Relaxed structures from a DFT study of interstitial O near the interface of amorphous HfO2 on amorphous In2O3

They can include metastable forms and reference structures, such as a clean host or a free molecule. Learned potentials proposed many of the starting structures, and made any amorphous part.

A periodic cell (Hf80In104O317), relaxed in HSE06:
501
Lattice="11 11 0 -11 11 0 0 0 26.2338" pbc="T T T"
O -0.127 9.475 0.044
O -0.126 20.473 0.024
Hf -3.368 8.186 0.207
Hf -5.538 5.548 0.292
Hf 5.461 5.567 0.309
O -1.55 7.113 0.264
Hf 7.701 8.118 0.254
O -5.202 9.48 0.274
O 5.783 9.482 0.289
O -1.497 18.175 0.338
O -0.053 15.532 0.419
O -0.14 4.612 0.541
O -9.977 11.815 0.531
O 3.773 17.498 0.537
O 3.768 6.502 0.562
In -1.166 11.232 0.614
In 9.78 11.182 0.642
O 1.034 11.847 0.564
In 1.699 5.715 0.737
O -3.264 11.793 0.717
In 1.721 16.688 0.707
O 7.707 11.846 0.753
O 2.639 3.68 0.943
O 2.679 14.68 0.984
O -8.239 9.734 1.105
O 2.763 9.747 1.113
In 0.704 2.839 1.233
In -6.772 8.32 1.428
In 4.237 8.335 1.427
In -5.286 11.373 1.382
In 5.703 11.371 1.395
In 0.738 13.881 1.392
O -4.619 7.207 1.599
O 6.409 7.196 1.634
O -7.227 12.322 1.582
O 3.767 12.315 1.605
O -2.381 9.265 1.692
O 8.626 9.343 1.71
O -1.124 1.94 1.878
In -0.317 8.375 1.944
O -1.121 12.955 1.901
In -0.304 19.344 1.927
In -3.061 13.881 2.022
In 7.929 13.861 2.029
O 1.485 7.374 2.112
O -5.469 15.654 2.075
O 5.512 15.662 2.072
O 1.488 18.3 2.123
In -8.905 11.192 2.436
In 2.099 11.183 2.46
O -4.886 13.054 2.596
O 6.098 13.057 2.631
In -6.814 14.104 2.677
In 4.181 14.108 2.689
O -2.724 4.789 2.847
O 1.069 4.912 2.914
O -2.732 15.763 2.929
O 1.002 15.805 2.883
O 0.169 10.225 3.096
O 0.192 21.2 3.065
O 1.334 2.021 3.196
O -5.379 10.247 3.228
O 5.609 10.246 3.249
O 1.338 12.984 3.275
In -4.453 5.925 3.389
O -6.83 7.611 3.412
O 4.165 7.617 3.413
In -3.568 9.23 3.357
In 7.433 9.244 3.365
In -4.458 16.926 3.413
In -0.863 5.332 3.548
In -0.869 16.339 3.598
In 2.311 6.536 3.825
O -0.951 7.436 3.753
In 2.328 17.5 3.828
O -0.943 18.443 3.763
In -0.709 1.496 3.905
In -0.735 12.461 3.928
O -2.766 13.068 4.103
O 8.249 13.089 4.105
O 3.507 4.525 4.162
O 3.473 15.536 4.165
O -3.811 7.563 4.435
O 7.197 7.575 4.444
O -8.365 10.613 4.498
O 2.639 10.615 4.516
In 1.586 3.649 4.601
In -4.667 12.005 4.553
In 6.327 12.014 4.565
O -6.63 13.031 4.634
In 1.564 14.636 4.642
O -0.548 3.478 4.71
O 4.35 13.047 4.651
O -0.571 14.45 4.747
In -6.831 9.1 4.883
In 4.179 9.105 4.888
O -3.128 10.485 4.934
O 7.858 10.501 4.945
In 0.76 20.63 5.031
In 0.765 9.641 5.059
O 2.201 8.107 5.337
O 2.199 19.095 5.327
O -4.584 5.02 5.376
O -4.586 16.024 5.393
In -2.694 3.589 5.581
O -1.768 5.484 5.639
O 1.324 5.609 5.598
In -2.041 7.51 5.618
In -2.702 14.589 5.566
O 1.287 16.607 5.577
In -2.042 18.52 5.631
O -0.325 0.508 5.671
O -0.33 11.501 5.703
O -1.775 16.49 5.662
In -6.217 14.756 5.797
In 4.784 14.761 5.801
In -7.809 11.916 6.117
In 3.188 11.919 6.136
O -5.954 10.705 6.163
O 5.047 10.715 6.176
O -4.319 13.401 6.236
O 6.684 13.402 6.24
O 1.8 2.555 6.365
O -0.675 8.916 6.45
O 1.799 13.564 6.412
O -0.673 19.93 6.445
O -6.39 7.947 6.644
O 4.615 7.946 6.647
In -2.035 10.557 6.664
In 8.973 10.579 6.656
In -0.217 4.972 6.978
In 2.625 6.757 7.011
In -0.236 15.966 7.003
In 2.616 17.76 7.007
In -4.985 6.364 7.124
In 6.016 6.36 7.137
O -3.413 7.855 7.15
O 4.184 5.236 7.224
O 7.584 7.859 7.161
O 4.178 16.243 7.21
O -1.35 3.147 7.422
O -6.81 13.382 7.448
O -1.36 14.14 7.436
In 0.336 1.601 7.514
In 0.32 12.598 7.536
O 4.197 13.386 7.456
O -9.125 10.935 7.609
O 1.869 10.931 7.619
In -5.31 9.365 7.883
In 5.699 9.362 7.888
In -5.021 12.396 7.884
In 5.978 12.391 7.886
O -3.623 10.776 8.057
O 7.384 10.778 8.06
O 1.564 16.038 8.141
O 1.563 5.026 8.152
O -0.94 6.432 8.295
O -0.935 17.449 8.304
O -0.895 11.117 8.39
O 10.113 11.129 8.377
In 2.974 3.641 8.559
O -3.728 5.15 8.594
O 1.651 7.706 8.56
In 0.379 9.313 8.588
In 2.959 14.635 8.552
O -3.724 16.156 8.604
O 1.653 18.713 8.559
In 0.377 20.319 8.58
O -6.306 10.984 9.005
O 4.693 10.98 9.011
In -2.734 7.183 9.059
O -5.042 7.684 9.094
O 5.954 7.682 9.103
In -2.733 18.188 9.068
In -2.287 3.519 9.349
O 1.508 2.188 9.353
O 1.505 13.184 9.364
In -2.293 14.514 9.356
In -8.339 11.377 9.602
In 2.661 11.373 9.612
O -4.392 13.385 9.61
O 6.608 13.382 9.611
In 0.668 6.078 9.698
O -1.43 8.868 9.677
In 0.676 17.084 9.702
O -1.428 19.88 9.679
O -0.554 4.374 10.021
In -2.388 10.805 9.995
In 8.616 10.81 9.992
O -0.549 15.373 10.002
O 4.057 4.224 10.174
O 4.05 15.228 10.161
In -4.956 15.486 10.179
In 6.04 15.478 10.171
O -9.615 9.985 10.424
O 1.383 9.981 10.431
O -1.685 1.815 10.616
O -1.685 12.814 10.622
O -4.319 10.014 10.809
O 6.683 10.014 10.811
In -5.41 11.813 10.872
In 5.592 11.811 10.874
In 0.367 2.898 11.099
In 0.364 13.905 11.1
O -3.062 7.307 11.154
In -5.314 8.006 11.151
In 5.686 8.009 11.158
O -3.06 18.311 11.161
O -3.176 4.252 11.308
O -7.418 7.44 11.256
O 3.583 7.437 11.263
O -7.381 12.148 11.329
O 3.621 12.144 11.336
O -3.172 15.256 11.313
O 0.469 7.161 11.433
O 0.469 18.169 11.434
O 1.679 4.739 11.55
O 1.673 15.752 11.541
O -5.258 5.905 11.706
O 5.745 5.908 11.716
In -1.301 8.27 11.796
In -1.3 19.277 11.799
In 2.006 19.606 11.85
In 2.004 8.599 11.855
In 3.664 5.424 11.958
In 3.663 16.426 11.95
O -1.955 10.279 12.055
O 9.045 10.284 12.058
In -2.714 13.582 12.434
In 8.289 13.582 12.432
O -4.242 12.168 12.493
O 6.759 12.169 12.496
O 0.975 1.603 12.729
In -3.325 5.877 12.709
O 0.976 12.606 12.727
In -3.323 16.881 12.718
O -0.758 3.681 12.876
In 0.231 5.51 12.941
O -0.758 14.688 12.874
In 0.232 16.518 12.943
In -7.942 13.223 13.042
In 3.061 13.221 13.047
O -6.559 14.707 13.113
O 4.44 14.709 13.106
O -5.171 8.692 13.165
O 5.83 8.696 13.171
In -3.79 10.248 13.225
In 7.212 10.251 13.23
O 0.205 9.056 13.28
In -0.497 10.998 13.318
In 10.498 10.996 13.331
O 0.209 20.058 13.286
O -1.491 6.789 13.373
O -1.49 17.795 13.378
O -7.89 9.091 13.539
O 3.11 9.092 13.542
O -1.712 12.566 14.007
O 9.286 12.566 14.012
O 1.601 3.942 14.243
O 3.985 6.093 14.159
O -3.801 14.45 14.171
O 7.2 14.45 14.17
O 1.601 14.945 14.236
O 3.985 17.095 14.152
Hf 0.135 2.661 14.604
O -4.255 5.989 14.55
O -7.34 12.008 14.6
O 3.659 12.011 14.61
Hf 0.134 13.663 14.599
O -4.253 16.99 14.559
O 0.788 6.444 14.726
Hf -6.486 8.104 14.701
Hf 4.514 8.104 14.706
O -2.258 9.284 14.672
O 8.751 9.294 14.679
O 0.789 17.446 14.73
In -8.746 10.43 14.835
In 2.256 10.43 14.84
Hf -5.588 15.318 14.796
Hf 5.413 15.316 14.791
O 0.525 0.554 15.126
Hf -0.551 8.032 15.113
O -4.088 11.348 15.146
O 0.523 11.552 15.119
Hf -0.549 19.035 15.122
O 6.914 11.347 15.154
Hf 2.438 5.51 15.52
Hf 2.44 16.511 15.515
Hf -3.049 13.201 15.616
Hf 7.953 13.203 15.617
O -1.31 3.63 15.658
O 1.2 8.837 15.726
O -1.311 14.627 15.657
O 1.203 19.84 15.732
O -4.829 8.397 15.812
O 6.17 8.399 15.816
O 3.611 3.872 15.933
O 3.611 14.87 15.926
O -7.13 9.758 16.071
O 3.875 9.758 16.071
Hf -6.062 11.624 16.194
Hf 4.943 11.618 16.201
O -1.759 6.525 16.259
O 3.336 7.201 16.318
O -5.087 13.598 16.263
O 5.916 13.598 16.263
O -1.761 17.527 16.259
O 3.339 18.2 16.314
Hf -3.837 6.826 16.42
Hf -3.838 17.831 16.43
Hf -2.908 10.064 16.48
Hf 8.1 10.068 16.49
O 0.905 2.451 16.607
O -1.843 11.817 16.587
O 9.161 11.823 16.595
O 0.91 13.449 16.598
O -5.275 5.351 16.681
O -5.277 16.353 16.689
O -0.961 9.334 16.895
O -0.956 20.336 16.909
Hf -1.594 4.738 17.292
Hf -1.601 15.739 17.288
Hf 0.108 0.777 17.41
O 1.759 5.065 17.374
Hf 2.268 8.521 17.395
Hf 0.11 11.771 17.394
O 1.763 16.065 17.369
Hf 2.282 19.525 17.396
O -2.951 3.235 17.471
O -4.741 10.701 17.466
O 6.267 10.707 17.48
O -2.957 14.234 17.47
Hf 2.585 3.131 17.646
O -7.333 12.17 17.616
O 3.679 12.163 17.63
Hf 2.588 14.13 17.639
O -3.186 8.359 17.755
O 7.817 8.366 17.757
O -9.475 10.41 17.894
O 1.534 10.415 17.872
Hf -4.751 14.989 17.997
Hf 6.252 14.987 17.991
O -3.346 5.614 18.237
O 0.67 7.485 18.155
O -3.345 16.616 18.242
O 0.678 18.491 18.159
O -6.587 14.435 18.565
O 4.415 14.438 18.553
O -0.377 4.444 18.789
Hf -1.088 8.599 18.811
O -2.512 10.354 18.82
O 8.503 10.356 18.833
O -0.375 15.445 18.775
Hf -1.072 19.615 18.834
O 1.517 12.67 18.941
O 1.514 1.674 18.952
O -0.895 12.532 19.038
O -0.897 1.535 19.056
Hf -4.427 9.662 19.118
Hf 6.588 9.661 19.126
O -7.788 9.034 19.199
O 3.181 9.031 19.207
Hf 1.22 5.816 19.387
O -5.153 7.833 19.431
O 5.847 7.834 19.423
Hf -8.06 11.145 19.372
Hf 2.939 11.141 19.375
Hf 1.22 16.823 19.374
O 2.143 3.887 19.637
O 3.155 6.272 19.601
O 2.146 14.886 19.625
O 3.147 17.284 19.589
O -1.927 7.159 19.907
O -6.013 10.739 19.896
O 4.984 10.7 19.922
O -1.942 18.187 19.913
Hf 0.251 2.92 20.143
Hf 0.258 13.915 20.12
O -4.85 15.461 20.078
O 6.152 15.45 20.077
Hf -3.84 6.386 20.225
O -0.489 9.862 20.248
Hf -3.848 17.387 20.234
O -0.497 20.88 20.288
Hf -2.039 11.567 20.425
Hf 4.031 7.666 20.548
Hf 8.971 11.565 20.453
Hf 4.113 14.632 20.521
Hf -6.899 14.654 20.529
Hf -6.968 7.659 20.55
O -3.767 12.77 20.6
O 7.225 12.758 20.601
O 0.524 7.389 20.677
O 0.51 18.415 20.682
O -7.333 12.687 20.801
O 3.673 12.671 20.791
O -3.808 10.219 21.058
O 7.211 10.21 21.07
O 0.297 4.878 21.193
O -9.035 10.701 21.196
O 1.941 10.715 21.212
O 0.304 15.89 21.167
O -2.57 5.119 21.32
O -1.389 13.448 21.333
O -2.553 16.115 21.296
O -1.386 2.44 21.359
O 5.481 6.627 21.546
Hf -5.355 11.758 21.533
O -5.513 6.621 21.555
Hf 5.652 11.736 21.55
Hf 0.859 9.065 21.748
Hf -3.532 14.466 21.827
Hf 7.452 14.453 21.827
Hf 0.856 20.081 21.782
Hf -1.074 6.493 21.86
Hf -1.086 17.516 21.856
O 1.093 2.453 22.015
O 3.192 4.689 21.988
O -3.204 7.592 21.986
O 1.107 13.438 21.98
O 3.226 15.688 21.964
O -3.185 18.559 22.023
O 2.79 8.032 22.091
O -5.593 13.84 22.116
O 5.388 13.821 22.129
O 2.795 19.024 22.097
O -1.663 11.085 22.368
O 9.337 11.092 22.411
O -0.977 8.5 22.647
O -6.72 10.887 22.723
O 4.268 10.903 22.739
O -0.983 19.49 22.682
Hf -8.502 12.032 22.795
Hf 2.502 12.045 22.804
Hf -2.95 9.528 22.887
Hf 8.045 9.532 22.913
Hf 1.339 15.42 22.997
Hf 1.36 4.386 23.058
O -4.52 4.733 23.218
O 0.649 6.419 23.223
O -4.514 15.756 23.204
O 0.644 17.401 23.209
Hf -0.759 1.737 23.32
Hf -0.743 12.742 23.265
Hf -4.455 6.747 23.395
Hf 6.506 6.776 23.411
O -4.213 11.276 23.509
O 6.774 11.257 23.537
O 8.166 13.632 23.459
O -2.768 13.724 23.498
Hf -6.533 15.381 23.615
Hf 4.448 15.379 23.615
O -4.805 8.776 23.72
O 6.153 8.797 23.656
O -10.165 11.427 23.716
O 0.844 11.551 23.808
O -7.883 13.765 23.772
O 3.02 13.793 23.804
O -1.83 6.31 23.899
O 1.143 8.988 23.862
O -1.782 17.231 23.938
O 1.154 19.925 23.879
O -0.565 3.857 23.962
O -0.214 14.602 23.992
O -6.365 6.394 24.095
O 4.597 6.409 24.063
Hf 2.606 7.264 24.065
Hf 2.621 18.261 24.073
O 2.541 16.191 24.444
O 0.516 3.065 24.534
O 2.545 5.188 24.47
Hf -5.977 10.279 24.539
Hf 5.028 10.279 24.556
Hf -0.537 7.865 24.69
Hf -0.541 18.817 24.729
O -2.405 9.02 24.82
O 8.56 8.966 24.828
O -7.495 8.909 24.938
O 3.489 8.908 24.943
O -7.858 11.436 24.859
O 3.153 11.434 24.873
O -1.608 12.077 25.001
O 9.363 12.084 25.04
Hf -3.538 12.708 25.091
Hf 7.437 12.756 25.113
In -1.586 15.644 25.282
O -4.039 6.475 25.46
Hf -9.24 10.115 25.525
Hf 1.773 10.122 25.543
O -6.016 14.897 25.526
O 4.962 14.878 25.522
O -4.107 17.534 25.451
In -1.8 5.039 25.605
O 1.217 7.257 25.622
O -5.504 12.11 25.572
O 5.487 12.124 25.582
O 1.232 18.238 25.63
In -7.431 13.261 25.855
In 3.551 13.252 25.875
O -3.163 3.556 26.189
O -3.096 14.49 26.161

A periodic cell (Hf80In104O317, charge -1, net moment 1 μB), relaxed in HSE06:
501
Lattice="11 11 0 -11 11 0 0 0 26.2338" pbc="T T T"
O -0.126 9.497 0.024
O -3.367 3.726 0.098
Hf 7.665 8.084 0.234
Hf -5.284 5.372 0.309
Hf -3.281 8.134 0.258
O -5.205 9.461 0.296
Hf -5.367 16.443 0.344
O -1.494 18.139 0.3
O -1.478 7.198 0.359
O 5.723 9.382 0.351
O -0.028 15.587 0.406
O 3.902 6.369 0.489
In 1.862 16.642 0.475
O 3.978 17.363 0.476
In 9.689 11.134 0.643
O -9.97 11.754 0.553
O 0.961 11.893 0.57
In 1.805 5.624 0.69
In -1.225 11.236 0.675
O 2.542 3.615 0.836
O -0.365 4.537 0.769
O -3.32 11.901 0.759
O 7.624 11.901 0.78
O 2.707 9.841 1.048
O 2.651 14.653 1.001
O -8.221 9.668 1.119
In 0.68 2.733 1.249
In -6.749 8.217 1.302
In 3.941 8.248 1.318
In -5.321 11.336 1.41
In 5.627 11.316 1.413
In 0.684 13.929 1.437
O 6.629 6.957 1.58
O -4.464 7.106 1.593
O 8.609 9.366 1.642
O -7.26 12.313 1.596
O 3.708 12.308 1.637
O -2.349 9.423 1.676
In -0.232 19.254 1.842
O -1.156 1.868 1.891
In -0.187 8.35 1.884
O 1.75 7.429 2.021
O -1.159 12.98 1.967
In -3.129 13.861 2.049
O 1.558 18.148 2.018
In 7.849 13.802 2.052
O -5.496 15.574 2.137
O 5.522 15.603 2.131
In -8.909 11.144 2.441
In 2.049 11.198 2.465
O -4.931 12.994 2.654
O 6.035 12.991 2.682
In -6.837 14.047 2.739
In 4.162 14.088 2.7
O 1.211 4.967 2.805
In -0.875 5.219 2.924
O 0.897 15.686 2.925
O 0.256 21.065 3.016
O -2.879 4.677 3.111
O 0.244 10.102 3.095
O 1.331 2.008 3.206
O -2.845 15.685 3.176
O -6.69 7.499 3.345
O 4.314 7.515 3.343
In 7.482 9.312 3.329
O -5.384 10.204 3.264
O 5.606 10.235 3.312
O 1.254 12.945 3.33
In -4.687 6.063 3.428
In -3.493 9.309 3.353
O -0.902 7.22 3.54
In -4.715 17.053 3.451
In -0.91 16.351 3.595
In 2.37 17.425 3.741
O -0.954 18.438 3.687
In 2.344 6.512 3.814
In -0.722 1.536 3.934
In -0.797 12.519 4.029
O 8.232 13.005 4.093
O -2.812 13.059 4.115
O 3.441 15.552 4.139
O 3.48 4.525 4.188
O -0.614 3.613 4.442
O -3.726 7.617 4.385
O 7.168 7.654 4.404
O -8.337 10.58 4.487
O 2.709 10.598 4.512
In 1.505 3.708 4.591
In -4.691 11.996 4.612
In 6.301 12.012 4.599
In 1.564 14.597 4.643
O -6.66 13.043 4.659
O 4.28 13.091 4.671
In -6.76 9.089 4.79
In 4.27 9.093 4.814
O -3.09 10.535 4.938
O -0.621 14.478 4.93
O 7.871 10.479 4.972
In 0.781 20.576 4.99
In 0.852 9.653 5.077
In -2.806 3.783 5.225
O 2.264 19.046 5.194
O -4.703 5.145 5.348
O 2.292 8.073 5.277
In -2.922 14.789 5.295
O -4.712 16.139 5.393
In -1.956 7.401 5.473
O 1.284 16.605 5.531
O -0.289 0.483 5.639
O 1.286 5.615 5.615
In -2.09 18.574 5.562
O -0.315 11.451 5.712
O -1.813 16.557 5.681
In -6.283 14.774 5.837
In 4.758 14.793 5.819
O -1.914 5.455 5.957
O -5.905 10.758 6.121
In -7.814 11.91 6.096
O 5.115 10.815 6.183
In 3.199 11.928 6.151
O -4.369 13.536 6.217
O 6.663 13.532 6.159
O 1.779 2.541 6.3
O -0.624 8.811 6.324
O 1.786 13.553 6.419
O -0.668 19.903 6.41
O -6.337 7.99 6.573
O 4.669 8.023 6.614
In -2.008 10.404 6.671
In 9.008 10.598 6.653
In -0.226 15.816 6.841
In 2.635 17.736 6.893
In 2.588 6.734 6.995
In -0.248 4.971 7.058
In -4.936 6.413 7.121
O -3.313 7.95 7.1
In 5.976 6.404 7.186
O 7.598 7.875 7.158
O 4.169 16.292 7.204
O 4.163 5.272 7.259
In 0.363 1.621 7.537
O -1.212 3.079 7.453
O -6.833 13.377 7.459
O 4.197 13.422 7.471
O -9.118 10.925 7.583
O 1.914 10.912 7.604
In 0.321 12.553 7.561
O -1.154 14.13 7.708
In -5.228 9.383 7.828
In 6.021 12.449 7.807
In 5.709 9.435 7.87
In -4.985 12.444 7.866
O -3.579 10.832 8.034
O 7.417 10.816 8.067
O 1.522 16.003 8.102
O 1.584 5.016 8.166
O 1.509 18.695 8.334
O -0.831 6.477 8.404
O -0.84 11.007 8.372
O 10.132 11.114 8.381
O -3.673 5.197 8.546
O -1.186 17 8.467
In 0.421 20.411 8.535
In 2.979 3.631 8.597
O 1.736 7.701 8.585
In 0.413 9.245 8.647
In 2.944 14.638 8.586
O -3.818 16.194 8.638
O -6.274 10.941 8.926
In -2.676 7.198 9.02
O -5.013 7.676 9.038
O 4.719 11.043 8.981
O 5.95 7.768 9.108
In -2.816 18.234 9.069
In -2.23 3.465 9.31
O 1.575 2.14 9.374
O 1.511 13.151 9.363
In -1.992 14.988 9.412
O 6.639 13.435 9.533
In 0.622 17.18 9.518
In -8.272 11.334 9.564
In 2.695 11.357 9.604
O -1.409 8.872 9.704
O -4.515 13.31 9.675
O -1.391 19.839 9.657
In 0.745 6.033 9.776
O -0.484 4.295 9.987
In -2.329 10.828 9.985
In 8.608 10.797 10.039
O 4.113 15.318 10.092
In 6.109 15.536 10.106
O 4.043 4.175 10.227
In -4.951 15.351 10.191
O -9.524 9.896 10.35
O 1.427 9.971 10.439
O -0.292 15.531 10.509
O -1.69 1.752 10.6
O -1.606 12.851 10.612
O -4.256 9.95 10.735
O 6.618 10.093 10.838
In -5.355 11.707 10.817
In 5.559 11.961 10.812
In 0.451 2.898 11.138
O -3.038 7.274 11.135
In -5.246 7.983 11.123
In 0.388 13.651 11.134
O -3.12 4.245 11.24
In 5.66 7.988 11.17
O -3.072 18.331 11.162
O -7.377 7.397 11.251
O 3.589 7.425 11.286
O -7.312 11.946 11.328
O 3.592 12.24 11.308
O -3.093 15.253 11.267
O 0.597 18.063 11.359
O 0.48 7.187 11.459
O 1.678 4.811 11.551
O -5.194 5.899 11.699
O 5.762 5.856 11.691
In -1.245 19.23 11.73
In -1.306 8.254 11.808
In 2.044 19.572 11.847
In 2.006 8.597 11.888
O 1.985 15.205 11.879
In 3.756 16.39 11.947
In 3.673 5.415 11.976
O -1.963 10.265 12.06
O 8.933 10.176 12.169
O 6.713 12.299 12.449
In -2.689 13.539 12.405
In 8.355 13.586 12.389
O -4.23 12.132 12.47
In 0.279 16.304 12.646
In -3.27 5.821 12.703
In -3.328 16.855 12.687
O 1.18 1.783 12.772
O -0.753 3.671 12.845
O 0.935 12.442 12.811
In 0.244 5.515 13.017
In -7.779 13.093 12.969
In 2.978 13.405 13.022
O -0.747 14.548 12.96
O -5.186 8.718 13.144
In 6.997 10.35 13.102
O -6.578 14.702 13.125
O 4.572 14.697 13.11
O 5.818 8.665 13.183
O 0.194 19.95 13.184
O 0.202 9.043 13.325
In -3.783 10.245 13.258
O -1.427 17.672 13.25
O -1.479 6.774 13.385
In -0.566 10.941 13.419
O -7.915 9.041 13.57
O 3.11 9.098 13.556
In 10.118 10.65 13.821
O -1.798 12.497 14.045
O 9.306 12.557 13.988
O -3.837 14.435 14.128
O 7.291 14.544 14.116
O 4.02 6.093 14.191
O 4.045 17.073 14.159
O 1.458 4.127 14.332
O 1.656 14.736 14.424
O 0.931 17.286 14.422
O -4.223 6.043 14.537
O 3.671 12.053 14.534
Hf 0.182 2.619 14.556
O -7.33 11.952 14.618
O -4.173 16.985 14.551
O 0.844 6.585 14.737
Hf -6.461 8.085 14.701
O -2.237 9.329 14.699
Hf 0.101 13.588 14.665
Hf 4.496 8.118 14.757
In -8.791 10.395 14.824
In 2.262 10.501 14.793
Hf -5.595 15.339 14.798
Hf 5.473 15.34 14.758
O 9 9.188 14.942
Hf -0.475 18.674 14.908
O 6.975 11.286 15.095
O -10.488 11.501 15.099
Hf -0.501 8.073 15.157
O -4.137 11.337 15.173
O 0.483 11.526 15.224
Hf 2.427 5.537 15.544
Hf 2.483 16.453 15.477
O -1.289 3.617 15.626
Hf -3.094 13.198 15.605
Hf 7.964 13.243 15.56
O -1.375 14.579 15.663
O 1.029 19.747 15.701
O -4.819 8.425 15.821
O 1.226 8.939 15.78
O 3.583 3.882 15.931
O 6.16 8.367 15.856
O 3.874 9.789 16.047
O 3.668 14.886 15.969
O -7.178 9.736 16.079
Hf -6.083 11.616 16.215
Hf 4.914 11.651 16.151
O -5.125 13.617 16.246
O 5.919 13.59 16.16
O -1.663 17.43 16.177
O -1.72 6.549 16.251
O 3.331 7.235 16.346
O 3.292 18.207 16.274
Hf -3.799 6.842 16.408
Hf -3.77 17.853 16.398
Hf -2.927 10.072 16.512
O 0.936 2.398 16.563
Hf 8.162 10.134 16.624
O -1.902 11.831 16.628
O 9.144 11.937 16.584
O -5.274 5.401 16.656
O 0.795 13.444 16.709
O -5.264 16.394 16.658
O -0.957 9.393 16.951
Hf -1.585 4.728 17.25
Hf -1.62 15.685 17.29
O 1.719 16.091 17.323
Hf 2.234 19.553 17.326
O -0.822 20.857 17.331
O -2.992 3.273 17.409
O 1.714 5.064 17.379
Hf 2.289 8.571 17.427
O 6.246 10.707 17.436
Hf 0.044 11.726 17.446
Hf 0.062 0.745 17.5
O -4.761 10.704 17.502
O 3.561 12.163 17.517
O -3.006 14.22 17.489
Hf 2.539 3.121 17.631
Hf 2.55 14.111 17.609
O 8.075 8.349 17.671
O -7.298 12.205 17.668
O -3.181 8.367 17.777
O -9.333 10.476 17.786
Hf 6.202 15.009 17.938
O 1.469 10.394 18.022
Hf -4.788 15.016 17.972
O 0.677 7.507 18.14
O 0.645 18.507 18.144
O -3.304 5.629 18.183
O -3.34 16.64 18.203
O 4.379 14.339 18.549
O -6.631 14.507 18.542
O -0.407 4.427 18.789
O -0.42 15.48 18.808
Hf -1.062 8.608 18.854
O -2.513 10.36 18.858
Hf -1.039 19.639 18.903
O 1.47 1.655 18.985
O 8.307 10.439 18.969
O 1.477 12.684 18.997
O -0.959 1.549 19.148
Hf -4.425 9.669 19.143
O -0.941 12.551 19.083
O -7.876 8.96 19.183
O 3.312 9.114 19.199
Hf 6.427 9.844 19.225
Hf 1.163 16.832 19.339
Hf 1.183 5.814 19.357
O -5.179 7.858 19.43
O 5.896 7.945 19.43
Hf -8.072 11.13 19.358
Hf 2.885 11.229 19.408
O 3.1 6.335 19.541
O 2.102 3.888 19.642
O 2.045 14.921 19.57
O 3.191 17.124 19.669
O 4.938 11.042 19.813
O 5.955 15.738 19.82
O -1.934 7.155 19.921
O -6.058 10.664 19.935
O -1.948 18.166 19.938
O -4.849 15.447 20.05
Hf 0.209 13.932 20.149
Hf 0.209 2.923 20.175
Hf -3.862 6.387 20.169
Hf -3.849 17.408 20.189
O -0.508 9.879 20.303
O -0.541 20.918 20.345
Hf 4.003 15.056 20.403
Hf -6.986 7.654 20.518
Hf 4.014 7.675 20.524
Hf -2.074 11.579 20.468
Hf 8.822 11.676 20.543
Hf -6.903 14.638 20.513
O 0.478 7.412 20.645
O -3.806 12.768 20.613
O 7.195 12.998 20.577
O 0.486 18.431 20.634
O -7.318 12.676 20.771
O 3.529 12.849 20.886
O -3.823 10.229 21.086
O 0.227 4.88 21.202
O 7.05 10.422 21.208
O -9.058 10.727 21.207
O 1.955 10.707 21.25
O 0.245 15.91 21.192
O -2.6 16.13 21.298
O -2.687 5.115 21.352
O 5.461 6.606 21.447
O -1.453 13.47 21.372
O -1.437 2.5 21.498
O -5.547 6.585 21.511
Hf -5.383 11.752 21.538
Hf 5.462 12.167 21.452
Hf 0.831 20.095 21.744
Hf 0.835 9.057 21.769
Hf -3.567 14.48 21.835
Hf -1.126 17.518 21.842
Hf -1.121 6.502 21.854
O 5.262 14.289 21.872
O 1.089 2.451 22.019
O 3.202 4.685 21.954
O -3.212 7.573 22.036
O 1.02 13.46 22.023
O 3.045 15.812 22.028
O -3.231 18.585 21.992
O 2.776 19.073 22.032
O 2.776 8.068 22.059
O -5.622 13.835 22.128
Hf 7.484 14.456 22.121
O -1.687 11.093 22.41
O 9.255 11.16 22.483
O -0.995 8.469 22.669
O -6.738 10.916 22.748
O -1.008 19.504 22.652
O 4.393 11.068 22.754
Hf -8.52 12.035 22.814
Hf 2.493 12.099 22.781
Hf -2.961 9.524 22.915
Hf 8.034 9.524 22.898
Hf 1.35 4.431 23.015
Hf 1.266 15.441 23.036
O 0.718 6.447 23.144
O 6.534 12.735 23.215
O -4.565 15.783 23.182
O 0.644 17.468 23.2
Hf 6.415 6.817 23.342
Hf -0.79 12.765 23.307
Hf -0.715 1.792 23.397
O -4.541 4.764 23.403
Hf -4.58 6.803 23.37
O -2.821 13.761 23.535
O -4.862 8.829 23.637
O 6.058 8.823 23.568
O -4.223 11.301 23.56
Hf -6.565 15.387 23.608
Hf 4.385 15.417 23.58
O -2.475 3.139 23.83
O -10.171 11.549 23.832
O 0.815 11.567 23.823
O -7.945 13.771 23.778
O 2.972 13.842 23.8
O 1.138 20.015 23.82
O 4.509 6.445 23.895
O 1.115 8.968 23.889
O -1.756 17.226 23.907
O 4.493 17.447 23.9
O -1.669 6.19 23.955
Hf 2.58 7.266 24.036
O -0.283 14.616 24.043
Hf 2.585 18.3 23.987
O 0.029 3.57 24.248
O 7.089 10.946 24.203
O 2.54 5.184 24.469
O 2.442 16.224 24.542
Hf -5.99 10.282 24.556
Hf 4.989 10.277 24.581
Hf -0.547 7.811 24.735
Hf -0.552 18.829 24.687
O 8.55 8.877 24.785
O -2.424 8.965 24.813
O 3.128 11.461 24.813
O -7.496 8.888 24.927
O -7.872 11.401 24.877
O 3.442 8.91 24.973
O -1.667 12.104 25.053
O 9.379 12.238 25.144
Hf -3.594 12.747 25.108
Hf 7.385 12.835 25.134
In -1.641 4.576 25.289
In -1.614 15.714 25.339
O -4.114 6.611 25.386
O -4.158 17.558 25.353
Hf 1.692 10.223 25.484
O -6.007 14.854 25.498
O 4.904 14.878 25.485
O 1.187 7.132 25.633
Hf -9.247 10.067 25.557
O -5.537 12.1 25.605
O 1.269 18.373 25.616
O 5.4 12.123 25.661
In -7.439 13.23 25.84
In 3.533 13.253 25.879
O -3.201 14.628 26.226
O -0.167 20.469 26.23
